First-principles data

Crystal & Symmetry & Method & Modulus of rigidity (G) [GPa] & Young modulus [GPa] \\
\hline
AgCu2AsTe4 & I-42m & r2SCAN+rVV10 & 18 & 50 \\
orthorhombic LuAl3C3 & Pbca & r2SCAN meta-GGA & 152 & 353 \\
cubic V6AlSn & Pm-3 & r2SCAN meta-GGA & 67 & 170 \\
cubic double perovskite Ba2CaMoO6 & - & r2SCAN meta-GGA & 68 & 173 \\
Li2HfN2 & P-3m1 & r2SCAN meta-GGA & 128 & 298 \\
cubic Zr3Zn3C & Fd-3m & r2SCAN meta-GGA & 84 & 208 \\
rhombohedral NiMnF6 & R-3 & r2SCAN+U & 40 & 89 \\
monoclinic Tm2Mo3Si4 & P2_1/c & r2SCAN meta-GGA & 109 & 269 \\
Sr3Ga & P63/m & r2SCAN meta-GGA & 10 & 26 \\
hexagonal LaPd2Al3 & P6/mmm & r2SCAN meta-GGA & 57 & 146 \\
trirutile CrTa2O6 & P4_2/mnm & r2SCAN meta-GGA & 112 & 287 \\
SrIn2Bi2 & P63/mmc & r2SCAN+rVV10 & 20 & 51 \\
cubic Hf2ReZn & Fm-3m & r2SCAN meta-GGA & 69 & 183 \\
orthorhombic CsGdCdSe3 & Cmcm & r2SCAN meta-GGA & 15 & 37 \\
Ca4GdBi3 & P-31m & r2SCAN meta-GGA & 25 & 63 \\
Cu2FeGeSe4 & I-42m & r2SCAN meta-GGA & 28 & 73 \\